First-principles data

TlAuBr3 [Cmc21] by r²SCAN+rVV10 => plasma energy ħω_p 2.88 eV, root-mean-square Fermi velocity 9.77 ×10⁵ m/s, product of resistivity and mean free path 57.8 ×10⁻¹⁶ Ω m², plasma frequency along the direction where it is lowest 0.17 eV, maximum Drude plasma frequency 4.98 eV, ρλ along the most favorable axis 19.4 ×10⁻¹⁶ Ω m²
N2 Sn2 Sr3 [I4/mmm] by r2SCAN => plasma energy ħω_p 3.72 eV, root-mean-square Fermi velocity 6.26 ×10⁵ m/s, product of resistivity and mean free path 23.5 ×10⁻¹⁶ Ω m², plasma frequency along the direction where it is lowest 1.33 eV, maximum Drude plasma frequency 4.46 eV, ρλ along the most favorable axis 16.7 ×10⁻¹⁶ Ω m²